In2S3 [#11] was studied in r2SCAN, where its electron density of states mass equals 0.22 m_e, its effective density of conduction states at 300 K equals 2.6e+18 per cm³, its distance to the next conduction band equals 0.41 eV, its hole mass equals 1.8 m_e, its hole density of states mass equals 6.5 m_e and its effective density of valence states at 300 K equals 4.2e+20 per cm³.
Within r2SCAN, Hf2CoP [#11] is found to have a reflectance (450 nm) of 44 %, a reflectance (550 nm) of 44 %, a reflectance (633 nm) of 46 % and a reflectance (650 nm) of 47 %.